* RbKAg4Te3 (C2/m): r²SCAN+rVV10 net moment 0.00 μB/atom